Simulation summary

At the r2SCAN meta-GGA level, Si3N4 in P63/m (β-Si3N4-type structure, in shear on (10-10) along [-12-10], other stresses relaxed) shows a true (Cauchy) shear stress when sheared by 1.4% of 1.69 GPa, a true (Cauchy) shear stress when sheared by 3.5% of 4.19 GPa, a true (Cauchy) shear stress when sheared by 7% of 8.24 GPa, a true (Cauchy) shear stress when sheared by 10.5% of 12.2 GPa, a true (Cauchy) shear stress when sheared by 14% of 16.0 GPa and a true (Cauchy) shear stress when sheared by 17.5% of 19.7 GPa.

According to r2SCAN meta-GGA, ZrO2 in P42/nmc (tetragonal structure, in shear on (010) along [100], other stresses relaxed) (remark: past the first instability in r2SCAN) has a true (Cauchy) shear stress when sheared by 22.8% of 22.6 GPa and a true (Cauchy) shear stress when sheared by 24.5% of 20.8 GPa.

At the DFT (PBEsol) level, MgO in Fm-3m (in shear on (110) along [1-10], other stresses relaxed) shows a true (Cauchy) shear stress when sheared by 1.4% of 1.44 GPa, a true (Cauchy) shear stress when sheared by 3.5% of 3.57 GPa, a true (Cauchy) shear stress when sheared by 7% of 6.87 GPa, a true (Cauchy) shear stress when sheared by 10.5% of 9.70 GPa and a true (Cauchy) shear stress when sheared by 14% of 11.9 GPa.

At the RPBE level, SiO2 (silicon(IV) oxide) in P3121, trigonal (α-quartz type, relaxed shear deformation along [-12-10] on (0001)) (remark: the structure may change to another form before the highest stress; the indices depend on the axes' setting, which may be turned 180° about c from the usual one; past the first instability in r2SCAN) shows a true (Cauchy) shear stress when sheared by 25.1% of 14.7 GPa, a true (Cauchy) shear stress when sheared by 25.7% of 14.9 GPa, a true (Cauchy) shear stress when sheared by 26.2% of 15.1 GPa, a true (Cauchy) shear stress when sheared by 26.7% of 15.2 GPa, a true (Cauchy) shear stress when sheared by 27.1% of 15.1 GPa and a true (Cauchy) shear stress when sheared by 28% of 15.0 GPa.

At the r2SCAN meta-GGA level, AlN (aluminium nitride) in P63mc, hexagonal (wurtzite, (10-10)[-12-10] shear, all other stress components relaxed) shows a true (Cauchy) shear stress when sheared by 21% of 19.8 GPa, a true (Cauchy) shear stress when sheared by 22.8% of 19.9 GPa, a true (Cauchy) shear stress when sheared by 24.5% of 19.8 GPa, a true (Cauchy) shear stress when sheared by 26.2% of 19.2 GPa and a true (Cauchy) shear stress when sheared by 28% of 18.1 GPa.

At the DFT (PBEsol) level, W (wolfram) in Im-3m, cubic (under (123)[11-1] shear, all other stress components relaxed) shows a true (Cauchy) shear stress when sheared by 1.4% of 2.29 GPa, a true (Cauchy) shear stress when sheared by 3.5% of 5.69 GPa, a true (Cauchy) shear stress when sheared by 7% of 10.9 GPa, a true (Cauchy) shear stress when sheared by 10.5% of 15.1 GPa, a true (Cauchy) shear stress when sheared by 14% of 18.1 GPa and a true (Cauchy) shear stress when sheared by 17.5% of 19.9 GPa.

According to DFT (PBEsol), Si (elemental silicon) in Fd-3m, cubic (under (001)[100] shear, all other stress components relaxed) has a true (Cauchy) shear stress when sheared by 1.4% of 1.03 GPa, a true (Cauchy) shear stress when sheared by 3.5% of 2.58 GPa, a true (Cauchy) shear stress when sheared by 7% of 4.99 GPa, a true (Cauchy) shear stress when sheared by 10.5% of 6.97 GPa, a true (Cauchy) shear stress when sheared by 14% of 8.65 GPa and a true (Cauchy) shear stress when sheared by 17.5% of 10.0 GPa.

According to DFT (PBEsol), BN (boron nitride) in F-43m, cubic (under (111)[11-2] shear, all other stress components relaxed) has a true (Cauchy) shear stress when sheared by 21% of 52.7 GPa, a true (Cauchy) shear stress when sheared by 24.5% of 57.8 GPa, a true (Cauchy) shear stress when sheared by 28% of 62.0 GPa, a true (Cauchy) shear stress when sheared by 31.5% of 65.3 GPa, a true (Cauchy) shear stress when sheared by 35% of 67.7 GPa and a true (Cauchy) shear stress when sheared by 35.9% of 67.7 GPa.

At the DFT (PBEsol) level, HfO2 in P21/c (baddeleyite structure, axes a < b < c, β = 100°, in shear on (110) along [001], other stresses relaxed) shows a true (Cauchy) shear stress when sheared by 15.8% of 12.4 GPa and a true (Cauchy) shear stress when sheared by 16.6% of 12.2 GPa.

At the DFT (PBEsol) level, Al (aluminium) in Fm-3m, cubic (under (110)[001] shear, all other stress components relaxed) (remark: past the first instability in r2SCAN) shows a true (Cauchy) shear stress when sheared by 21% of 7.22 GPa, a true (Cauchy) shear stress when sheared by 24.5% of 7.97 GPa, a true (Cauchy) shear stress when sheared by 28% of 8.49 GPa, a true (Cauchy) shear stress when sheared by 31.5% of 8.57 GPa, a true (Cauchy) shear stress when sheared by 33.2% of 8.43 GPa and a true (Cauchy) shear stress when sheared by 35% of 7.88 GPa.

At the RPBE level, TiN in Fm-3m (under a constant hydrostatic pressure of 8 GPa, in shear on (110) along [1-10], other stresses relaxed, stress and strain counted from the hydrostatic state) shows a true (Cauchy) shear stress when sheared by 1.4% of 3.48 GPa, a true (Cauchy) shear stress when sheared by 3.5% of 8.46 GPa, a true (Cauchy) shear stress when sheared by 7% of 16.2 GPa and a true (Cauchy) shear stress when sheared by 10.5% of 23.1 GPa.

At the r2SCAN meta-GGA level, CdTe (cadmium(II) telluride) in F-43m, cubic (under (111)[1-10] shear, all other stress components relaxed) shows a true (Cauchy) shear stress when sheared by 21% of 1.74 GPa, a true (Cauchy) shear stress when sheared by 24.5% of 1.88 GPa, a true (Cauchy) shear stress when sheared by 28% of 2.00 GPa, a true (Cauchy) shear stress when sheared by 31.5% of 2.09 GPa, a true (Cauchy) shear stress when sheared by 35% of 2.16 GPa and a true (Cauchy) shear stress when sheared by 38.5% of 2.19 GPa.

According to DFT (PBEsol), GaN in P63mc (wurtzite structure, under a constant hydrostatic pressure of 4 GPa, in shear on (0001) along [1-100], other stresses relaxed, stress and strain counted from the hydrostatic state) has a true (Cauchy) shear stress when sheared by 1.4% of 1.27 GPa, a true (Cauchy) shear stress when sheared by 3.5% of 3.17 GPa, a true (Cauchy) shear stress when sheared by 7% of 6.24 GPa, a true (Cauchy) shear stress when sheared by 10.5% of 9.12 GPa, a true (Cauchy) shear stress when sheared by 14% of 11.7 GPa and a true (Cauchy) shear stress when sheared by 17.5% of 14.0 GPa.

At the RPBE level, WSi2 in I4/mmm (C11b structure, under a constant hydrostatic tension of 2 GPa, in shear on (110) along [1-11], other stresses relaxed, stress and strain counted from the hydrostatic state) shows a true (Cauchy) shear stress when sheared by 21% of 25.0 GPa, a true (Cauchy) shear stress when sheared by 24.5% of 25.4 GPa, a true (Cauchy) shear stress when sheared by 26.2% of 25.2 GPa and a true (Cauchy) shear stress when sheared by 28% of 24.4 GPa.

At the RPBE level, NiSi in Pnma (MnP-type structure, axes b < a < c, in shear on (010) along [001], other stresses relaxed) (remark: not well converged with the k-mesh, so an early peak may not be real) shows a true (Cauchy) shear stress when sheared by 1.4% of 1.42 GPa, a true (Cauchy) shear stress when sheared by 3.5% of 3.50 GPa, a true (Cauchy) shear stress when sheared by 7% of 6.54 GPa, a true (Cauchy) shear stress when sheared by 8.8% of 7.55 GPa, a true (Cauchy) shear stress when sheared by 10.5% of 8.16 GPa and a true (Cauchy) shear stress when sheared by 12.1% of 8.41 GPa.

At the DFT (PBEsol) level, TiSi2 (titanium disilicide) in Fddd, orthorhombic (C54 cell with b < a < c, fully relaxed shear deformation in the (001)[110] slip system) shows a true (Cauchy) shear stress when sheared by 21% of 15.8 GPa, a true (Cauchy) shear stress when sheared by 23.6% of 16.3 GPa, a true (Cauchy) shear stress when sheared by 24.5% of 16.3 GPa, a true (Cauchy) shear stress when sheared by 25.4% of 16.1 GPa, a true (Cauchy) shear stress when sheared by 26.2% of 15.6 GPa and a true (Cauchy) shear stress when sheared by 28% of 13.6 GPa.

According to DFT (PBEsol), an ordered alloy formed by replacing 1 out of every 16 C atoms with Ga in C (carbon) in Fd-3m, cubic (C15Ga (F-43m), uncharged cell, pure shear stress on (111) along [11-2], other stresses zero) has a true (Cauchy) shear stress when sheared by 1.4% of 3.52 GPa, a true (Cauchy) shear stress when sheared by 3.5% of 9.09 GPa, a true (Cauchy) shear stress when sheared by 7% of 18.8 GPa, a true (Cauchy) shear stress when sheared by 10.5% of 28.1 GPa, a true (Cauchy) shear stress when sheared by 14% of 36.8 GPa and a true (Cauchy) shear stress when sheared by 17.5% of 44.4 GPa.

According to r2SCAN meta-GGA, Ga2O3 (gallium sesquioxide) in C2/m, monoclinic (β-Ga2O3 type, a > c > b, monoclinic angle 104°, pure shear stress on the (100) plane in the [010] direction) has a true (Cauchy) shear stress when sheared by 1.4% of 1.45 GPa, a true (Cauchy) shear stress when sheared by 3.5% of 3.61 GPa, a true (Cauchy) shear stress when sheared by 7% of 7.14 GPa, a true (Cauchy) shear stress when sheared by 10.5% of 10.5 GPa, a true (Cauchy) shear stress when sheared by 12.2% of 12.1 GPa and a true (Cauchy) shear stress when sheared by 14% of 13.6 GPa.

At the RPBE level, SiC (carborundum) in P63mc, hexagonal (4H, relaxed (pure) shear in the (10-11)[-12-10] system) shows a true (Cauchy) shear stress when sheared by 21% of 31.6 GPa, a true (Cauchy) shear stress when sheared by 24.5% of 33.8 GPa, a true (Cauchy) shear stress when sheared by 28% of 35.0 GPa, a true (Cauchy) shear stress when sheared by 31.5% of 34.9 GPa and a true (Cauchy) shear stress when sheared by 35% of 33.4 GPa.

According to DFT (PBEsol), Ge (germanium) in Fd-3m, cubic (under (001)[100] shear, all other stress components relaxed) has a true (Cauchy) shear stress when sheared by 21% of 8.45 GPa, a true (Cauchy) shear stress when sheared by 22.8% of 8.34 GPa and a true (Cauchy) shear stress when sheared by 24.5% of 8.07 GPa.

According to r2SCAN meta-GGA, RhAl (rhodium aluminide) in Pm-3m, cubic (under (112)[-1-11] shear, all other stress components relaxed) has a true (Cauchy) shear stress when sheared by 21% of 11.4 GPa, a true (Cauchy) shear stress when sheared by 24.5% of 12.5 GPa, a true (Cauchy) shear stress when sheared by 28% of 13.4 GPa, a true (Cauchy) shear stress when sheared by 31.5% of 13.8 GPa, a true (Cauchy) shear stress when sheared by 35% of 13.6 GPa and a true (Cauchy) shear stress when sheared by 38.5% of 13.4 GPa.

According to DFT (PBEsol), ZnO (zinc monoxide) in P63mc, hexagonal (wurtzite, (10-10)[0001] shear, all other stress components relaxed) has a true (Cauchy) shear stress when sheared by 1.4% of 0.51 GPa, a true (Cauchy) shear stress when sheared by 3.5% of 1.27 GPa, a true (Cauchy) shear stress when sheared by 7% of 2.54 GPa, a true (Cauchy) shear stress when sheared by 10.5% of 3.81 GPa, a true (Cauchy) shear stress when sheared by 14% of 5.08 GPa and a true (Cauchy) shear stress when sheared by 17.5% of 6.34 GPa.

At the DFT (PBEsol) level, Ti (titanium) in P63/mmc, hexagonal (under (0001)[2-1-10] shear, all other stress components relaxed) (remark: in r2SCAN the structure is unstable, or nearly so, even before it's strained; sensitive to the electronic smearing) shows a true (Cauchy) shear stress when sheared by 1.4% of 0.59 GPa, a true (Cauchy) shear stress when sheared by 3.5% of 1.45 GPa, a true (Cauchy) shear stress when sheared by 7% of 2.78 GPa, a true (Cauchy) shear stress when sheared by 10.5% of 3.89 GPa, a true (Cauchy) shear stress when sheared by 14% of 4.72 GPa and a true (Cauchy) shear stress when sheared by 17.5% of 5.11 GPa.

At the r2SCAN meta-GGA level, MoSi2 (moly disilicide) in I4/mmm, tetragonal (C11b structure, (110)[1-11] shear, all other stress components relaxed) shows a true (Cauchy) shear stress when sheared by 1.4% of 2.73 GPa, a true (Cauchy) shear stress when sheared by 3.5% of 6.76 GPa, a true (Cauchy) shear stress when sheared by 7% of 13.2 GPa, a true (Cauchy) shear stress when sheared by 10.5% of 19.0 GPa, a true (Cauchy) shear stress when sheared by 14% of 23.9 GPa and a true (Cauchy) shear stress when sheared by 17.5% of 27.6 GPa.